DFT results

When Pca2₁ HfO2 with 6.25% Ti on the cation sites ((001) film with εxx = εyy = -3% in the film plane, one Hf30Ti2O64 SQS supercell, all polar units switched together via the tetragonal phase) is calculated with DFT (PBEsol) (remark: the same calculation in r2SCAN+rVV10 missed its lab check; the tetragonal structure is no minimum here, so the path may pass by others; real films switch at far lower fields), the intrinsic coercive field from the path's steepest slope (forward) is 21.2 MV/cm and the intrinsic coercive field from the path's steepest slope (backward) is 21.3 MV/cm.
When dissociative electron attachment to gas-phase PCl2(NCO) yielding Cl⁻ and PCl(NCO) is calculated with ωB97M-V//ωB97X-D3(BJ) (remark: not checked against measurements), the thermochemical threshold energy at 0 K is -0.26 eV.
When the initial uptake of bis(cyclopentadienyl)ruthenium with no inhibitor on TiN(111) having a complete layer of O at the next N positions with H on one O in three, as against amorphous SiO2 with 4.1 OH/nm² (precursor partial pressure 10 Pa) is calculated with transition-state theory on r²SCAN+rVV10 (no better than guessing on published processes) (remark: this method missed its lab check on sticking probabilities; first steps on ideal surfaces, not a film's selectivity; one patch of a glass that a learned potential made; the slab has a lower form; this approach missed its lab check on selectivity; uptake on oxidised TiN may be too low), the log10 of the uptake rate on oxidised TiN over that on SiO2 (150 °C) is -3.5, the log10 of the uptake rate on oxidised TiN over that on SiO2 (250 °C) is -3.6 and the log10 of the uptake rate on oxidised TiN over that on SiO2 (350 °C) is -3.7.
When an O atom (bonded to 3 In at 2.10 to 2.27 Å) in amorphous In-Ga oxide (In:Ga = 3:1) (defect-free, quenched sample 1) is calculated with LAK on r²SCAN geometries (remark: such values missed their lab check; a learned potential made the glass), the quadrupole coupling C_Q of ¹⁷O is 4.62 MHz.
We ran rev-vdW-DF2 on Ru(EtCp)(dmpd) adsorbed on Ru(10-15) (dmpd: 2,4-dimethylpentadienyl) (remark: this method missed its lab check) and found that its adsorption energy (negative if bound) is -4.12 eV and its formation energy (against Ru(s), CH4(g) and H2(g)) is 10.01 eV.
When C on O's site next to C on Si's site in alpha-quartz SiO2 (P3221) (charge +2, C1 symmetry, local vibrational mode: the 3rd highest of 4) is calculated with r2SCAN meta-GGA, the share of the mode's kinetic energy (on one of the defect's two C) is 0.50, the share of the mode's kinetic energy (on an O 1.26 Å from the defect's C, the higher in share of 2 such) is 0.23, the share of the mode's kinetic energy (on an O 1.26 Å from the defect's C, the lower in share of 2 such) is 0.20, the share of the mode's kinetic energy (on the other of the defect's two C) is 0.04 and the angle of the motion from the c axis (for one of the defect's two C) is 18 degrees.
When an interstitial nitrogen atom in α-Al2O3 (R-3c, #167) (charge +2, spin 1/2, about C1 symmetry, nucleus: Al with 6 O at 1.79 to 2.13 Å, 2.91 Å from the atom with the most spin) is calculated with HSE06 hybrid DFT (remark: a lower, rearranged state exists; the isotropic part lacks core polarization), the principal ²⁷Al hyperfine value (smallest in size) is 11.4 MHz, the principal ²⁷Al hyperfine value (middle in size) is 11.5 MHz and the principal ²⁷Al hyperfine value (largest in size) is 16.9 MHz.
We ran HSE06 hybrid DFT on bromine substituting for selenium in 2H-WSe2 and found that its distance from the Br atom to its nearest neighbour, W (charge 0) is 2.60 Å and its displacement of the Br atom from the lattice site (charge 0) is 0.12 Å.
We ran r²SCAN molecular dynamics on one impact of a neutral 15 eV Ar atom on rearranged form of amorphous Si3N4 with NH2 and NH (incident along the normal, on a line that passes 1.12 Å from N 4.2 Å below the top and 0.41 Å from Si 5.2 Å below the top, slab at 0 K, depths below the host's highest atom, negative above it) (remark: one trajectory, not a mean; a learned potential made the glass) and found that its depth of the projectile (at 47.8 fs) is 2.73 Å, its depth of the projectile (at 50.8 fs) is 2.92 Å, its depth of the projectile (at 95.8 fs) is 3.73 Å, its depth of the projectile (at 157.3 fs) is 2.54 Å, its depth of the projectile (at 194.8 fs) is 1.54 Å and its depth of the projectile (at 245.8 fs) is -0.05 Å.
When lithium substituting for magnesium in B1 MgO (chemical potentials referenced to the elemental phases) is calculated with r²SCAN with HSE06 band edges (remark: not checked against measurements), the formation energy with Fermi level in mid gap is 1.60 eV and the most stable charge with Fermi level in mid gap is -1 e.
When an O atom (bonded to 1 In, 1 Ga and 2 Zn; 2.90 Å from the defect) at an O vacancy holding one H (charge +1; as H on metal; the missing O was bonded to 3 In and 1 Zn; nearest metals In at 2.1 Å, In at 2.3 Å, In at 2.4 Å, Zn at 2.4 Å and Zn at 3.0 Å) in amorphous InGaZnO4 (a-InGaZnO4) is calculated with r2SCAN meta-GGA (remark: such values missed their lab check; a learned potential made the glass), the quadrupole coupling C_Q of ¹⁷O is 4.01 MHz and the field-gradient asymmetry η is 0.26.
When the reaction Mo(NH2)(Cp)* → MoCp(NH)* + H* on Mo/N-terminated β-Mo2N(001) is calculated with RPBE//rev-vdW-DF2 (remark: this method puts whole depositions too far uphill), the reaction energy (each species adsorbed separately) is -0.42 eV.
We ran DFT-LDA on a rutile TiO2 supercell (8 formula units) containing 2 interstitial H plus 1 Pb substituting for Ti (lowest-energy configuration found, relaxed to zero stress, space group Cm, parent rutile axes with a ≤ b) (remark: the same calculation in r2SCAN+rVV10 missed its lab check; undoped rutile TiO2 comes out much too soft) and found that its soft-mode frequency along a is 213 cm-1, its soft-mode frequency along b is 125 cm-1, its soft-mode frequency along c is 189 cm-1, its soft-mode share of the ionic permittivity along a is 0.40, its soft-mode share of the ionic permittivity along b is 0.11 and its soft-mode share of the ionic permittivity along c is 0.24.
We ran r²SCAN+rVV10//rev-vdW-DF2 on the reaction Ni(CO)4* → Ni(CO)3* + CO* on Al/Ni-terminated NiAl(110) precovered with 6.4 CO per nm² (periodic surface cell of 0.94 square nanometres) (remark: the same calculation in rev-vdW-DF2 missed its lab check on clean surfaces' barriers; any barrier to entering the layer is left out) and found that its energy of the transition state relative to the gas-phase reactant is -0.23 eV.
When anatase TiO2 with 4 Al for Ti and 2 O vacancies in 12 formula units (lowest arrangement found, stress-free, space group C2/c, the ideal anatase cell's axes a ≤ b) is calculated with DFT (PBEsol) (remark: not checked against measurements), the lattice constant a is 3.510 Å, the lattice constant b is 3.862 Å, the lattice constant c is 9.873 Å, the volume per formula unit is 33.27 Å³ and the largest deviation of a cell angle from 90° is 6.0 degrees.
We ran harmonic transition-state theory on rev-vdW-DF2 on the reaction Ti(CH3NCH2)(N(CH3)2)Cl2* → Ti(N(CH3)2)Cl2* + CH3NCH2* on Si-terminated C54-TiSi2(111) (remark: this method missed its lab check on barriers; only an estimate, as no saddle converged) and found that its log10 of the forward rate constant in s⁻¹ (200 °C) is 4.9, its log10 of the forward rate constant in s⁻¹ (300 °C) is 6.5, its log10 of the forward rate constant in s⁻¹ (400 °C) is 7.6 and its log10 of the backward rate constant in s⁻¹ (300 °C, per site at unit coverages) is 1.9.
When gaseous AsF3⁺ (doublet, cation of: arsenic trifluoride) is calculated with ωB97X-D3(BJ), the harmonic wavenumber (mode 1 of 6 in ascending order) is 242 cm-1, the harmonic wavenumber (mode 2 of 6 in ascending order) is 244 cm-1, the harmonic wavenumber (mode 3 of 6 in ascending order) is 296 cm-1, the harmonic wavenumber (mode 4 of 6 in ascending order) is 791 cm-1, the harmonic wavenumber (mode 5 of 6 in ascending order) is 833 cm-1 and the harmonic wavenumber (mode 6 of 6 in ascending order) is 834 cm-1.
We ran HSE06 on r²SCAN geometries on a Ga atom (with a share of the trapped electrons; neighbours O at 1.90, 1.90 and 1.92 Å; nearest metal Ga at 2.56 Å; 1.35 Å from the defect) at an O vacancy (charge 0; the missing O was bonded to 4 Ga; nearest metals Ga at 1.3 Å, Ga at 1.6 Å, Ga at 2.3 Å, Ga at 2.3 Å and Ga at 3.4 Å) in amorphous ternary oxide containing indium and gallium in a mole ratio of 1 to 5 (remark: such values missed their lab check; a learned potential made the glass; the sign means little, as η is near 1) and found that its quadrupole coupling C_Q of ⁷¹Ga is -20.8 MHz and its field-gradient asymmetry η is 1.
When ZnMe2 adsorbed on TiN(111), with a full layer of NH in the places of the next N (associative (non-dissociative) adsorption at 1.08 nm⁻²) is calculated with r²SCAN+rVV10 (remark: not checked against measurements; an idealized termination), the adsorption energy (negative if bound) is -0.43 eV.
We ran harmonic transition-state theory on rev-vdW-DF2 on the dissociation of adsorbed HI into adsorbed H and I on the Ru/Si-terminated (110) surface of CsCl-type RuSi (remark: this method missed its lab check on barriers; the saddle is mainly another motion than the bond's breaking) and found that its log10 of the forward rate constant in s⁻¹ (200 °C) is 12.2, its log10 of the forward rate constant in s⁻¹ (300 °C) is 12.2, its log10 of the forward rate constant in s⁻¹ (400 °C) is 12.2, its log10 of the backward rate constant in s⁻¹ (300 °C, per site at unit coverages) is 1.5 and its log10 of the reaction probability per collision from the gas (300 °C) is 0.0.
We ran r²SCAN+rVV10 on a C atom (bonded to 3 H and In; one of 2 alike) of intact adsorbed InMe3 on hydroxylated monoclinic HfO2(-111), with 2.3 terminal OH and 2.3 bridging OH per nm² (coverage 0.76 per nm²) and found that its bond length C-H is 1.09 Å, its bond length C-In is 2.16 Å and its height above the adsorbate-free surface's top heavy atom is 2.5 Å.
When adsorbed ScHBr2 on Al/Sc-terminated Al3Sc(111) is calculated with optB88-vdW//rev-vdW-DF2 (remark: the same calculation in rev-vdW-DF2 missed its lab check), the formation energy (against Sc(s), HBr(g) and H2(g)) is -5.60 eV.
When the transition state in the aqueous cleavage of the Si-N bond of SiH(OH)2-NHSiH3 (a cluster model of silicon nitride) by water (3 further explicit waters, in pure water, direct path with no adduct; at this point: Si-O forms, Si-N breaks and 3 H transfers) is calculated with B3LYP-D4/C-PCM, the Si-N distance (bond to the leaving group) is 2.646 Å, the magnitude of the imaginary frequency is 87 cm-1, the Si-O distance (forming bond) is 1.820 Å and the angle between the forming bond and the bond to the leaving group is 172 degrees.
When a single Mo adatom on W(110)-(2×1)-O with 0.5 ML of O in threefold hollow sites is calculated with RPBE (remark: the same calculation in r2SCAN+rVV10 missed its lab check on barriers; a lower route may have been missed; the adatom is metastable, as it's lower once it enters or rearranges the surface; it may sink or react before it hops), the hopping diffusion barrier in the easiest direction is 1.192 eV.
We ran r²SCAN + Boltzmann transport with a constant relaxation time on beta-IrSn4 (after r2SCAN structural relaxation) (remark: this method missed its lab check on Hall coefficients for a constant mean free path) and found that its ordinary weak-field Hall coefficient at 295 K (negative if electron-like) (field along a) is 7.15 ×10⁻¹⁰ m³/C, its ordinary weak-field Hall coefficient at 295 K (negative if electron-like) (field along c) is 7.39 ×10⁻¹⁰ m³/C and its ordinary weak-field Hall coefficient at 295 K (negative if electron-like) (averaged over directions) is 7.23 ×10⁻¹⁰ m³/C.
We ran scalar-relativistic ωB97M-V on the Li–Ti pair (neutral atoms, isolated) (lowest-energy electronic solution found, head-on encounter, energy as ECM) (remark: not checked against measurements) and found that its distance of closest approach (at 1 eV) is 1.798 Å, its distance of closest approach (at 3 eV) is 1.488 Å, its distance of closest approach (at 10 eV) is 1.147 Å, its distance of closest approach (at 30 eV) is 0.898 Å, its distance of closest approach (at 100 eV) is 0.628 Å and its distance of closest approach (at 300 eV) is 0.4181 Å.
We ran r²SCAN ΔSCF on r²SCAN+rVV10 geometries on a surface Mo atom (bonded to 10 Mo, and to C of the adsorbate; 0.1 Å above the adsorbate-free surface's top heavy atom) beside reacted COS (split into CO (on Mo) and S (on Mo)) on clean Mo(110) (surface concentration Γ = 0.89 nm⁻²) (remark: its lab check passed, but had no case like this; other products may be lower) and found that its core-level Mo 3d5/2 binding energy (from the Fermi level, calibrated to one measured line) is 227.76 eV, its core-level Mo 3d5/2 binding-energy shift (relative to the substrate's own line) is -0.14 eV, its initial-state part of the Mo 3d5/2 shift (relative to the substrate's own line) is -0.11 eV and its final-state (screening) part of the Mo 3d5/2 shift (relative to the substrate's own line) is -0.03 eV.
We ran B3LYP-D4/C-PCM with no outer waters on [Cr(C4H4O6)(H2O)4]⁺ in aqueous solution (octahedral, quartet, ligand bound by 1 alcohol O and 1 carboxyl O, protonated at alcohol O and carboxyl O; ligand, in any protonation state: L-tartrate) and found that its O-H bond length of the most positive H is 0.972 Å, its zero-point energy is 510.8 kJ/mol and its coordination number of Cr is 6.
We ran r²SCAN + T-matrix and Boltzmann transport on arsenic substituting for nitrogen in wurtzite GaN (P6_3mc, #186) (neutral defects, 1 × 10²⁰ cm⁻³, 300 K, RTA) (remark: this method missed its lab check) and found that its phonon frequency (below which 50% of the heat is carried) is 2.2 THz and its phonon mean free path (below which 50% of the heat is carried) is 620 nm.
When an isolated pair of neutral F and Tc atoms (lowest electronic state found, spin-unrestricted) is calculated with scalar-relativistic r²SCAN, the net number of unpaired spins (0.2 Å apart) is 2, the net number of unpaired spins (0.25 Å apart) is 2, the net number of unpaired spins (0.3 Å apart) is 2, the net number of unpaired spins (0.35 Å apart) is 2, the net number of unpaired spins (0.4 Å apart) is 2 and the net number of unpaired spins (0.45 Å apart) is 2.
When the S–Te pair (neutral atoms, isolated) (for the lowest-energy unrestricted determinant found) is calculated with scalar-relativistic r²SCAN, the expectation value of S² (2.2 Å apart) is 2.01.
We ran r²SCAN ΔSCF on a Ga atom (neighbours O at 1.80, 1.82, 1.83 and 1.84 Å; nearest metal Ga at 3.04 Å) in amorphous multicomponent oxide with In, Ga and Zn cations in a mole ratio of 1:3:2 (pristine structure from quench run 1) (remark: not checked against measurements; a learned potential made the glass) and found that its core-level Ga 2p binding-energy shift (relative to its element's mean in the defect-free film) is -0.18 eV.